DFT results

CdGe2Na2Se6 in Cc, geometry from r2SCAN plus rVV10 nonlocal correlation by G0W0@r2SCAN, plus r2SCAN's shift by spin-orbit coupling -> computed lowest direct bandgap 2.96 eV
rock-salt calcium selenide, geometry from r2SCAN plus rVV10 nonlocal correlation by B3LYP -> computed lowest direct bandgap 4.46 eV; vs expt.: smallest direct gap 4.9 eV (NaCl structure, 2 K, at X)